First-principles data

Task: estimate the PBEsol on HSE06 geometries result for the complex formed by substitutional Ga on the Mg site and a vacant O site in periclase (magnesia) (charge 0, spin 1/2, about C4v symmetry, nucleus: Mg with 6 O at 2.03 to 2.12 Å, 4.25 Å from the atom with the most spin, mean of 4 alike).
Answer: e²qQ/h for ²⁵Mg -3.78 MHz and Voronoi spin population of the atom 0.004 electrons

Task: estimate the PBEsol on HSE06 geometries result for the complex formed by a Mg substitutional and a S substitutional in cubic carbon (space group Fd-3m) (charge -1, spin 1/2, about Cs symmetry, nucleus: Mg with 9 C at 1.80 to 2.34 Å and 1 S at 2.12 Å, part of the defect, 2.12 Å from the atom with the most spin) (remark: this charge is never the stable one; probably depends on the cell's size).
Answer: e²qQ/h for ²⁵Mg 31.5 MHz and Voronoi spin population of the atom 0.003 electrons

Q: What does PBEsol on HSE06 geometries give for the complex formed by substitutional Mg on the In site and substitutional Zn on the In site in bixbyite indium(III) oxide (charge -1, spin 1/2, on the In site with 6 O at a mean 2.18 Å and the In site with 6 O at a mean 2.19 Å, about C1 symmetry, nucleus: Mg with 6 O at 2.10 to 2.18 Å, part of the defect, 2.18 Å from the atom with the most spin) (remark: this charge is never the stable one)?
A: The e²qQ/h for ²⁵Mg is 5.27 MHz and the Voronoi spin population of the atom is -0.004 electrons.